Computed values

C4H12F4O2Se2Pb2 (P-1), at p = 4.5 GPa / r2SCAN+rVV10 (remark: doubtful) / electron effective mass m*: 0.98 m0
Hg2Cd3SeTe4 (R3m) / SevenNet-0 (machine-learned potential) / mean atomic volume: 35.4 Å³/atom
MnMgBa2O6 (Fm-3m) / DFT (PBEsol) / formation energy per atom: -2.34 eV/atom
Te2SbAsCl2 (Cm), at the lattice parameters of Te2BiAsCl2 / rVV10 / arithmetic mean of the Voigt and Reuss shear moduli: 13.63 GPa / E_Hill: 34.33 GPa / VRH Poisson's ratio: 0.260